rhombohedral Zr4C3P (R-3m) by r2SCAN → calculated E_gap 0.00 eV
Cd4ZnS3Se2 (Cm), (010) surface, 6.2 Å film by vdW-DF-cx → calculated E_gap 1.90 eV
monoclinic Ca2Pd2Ga (C2/c), (100) slab, thickness t = 9.5 Å by rev-vdW-DF2 → calculated E_gap 0.00 eV
orthorhombic CoRuPt2Ni6Al6 (Imm2) by HSE06 → calculated E_gap 0.00 eV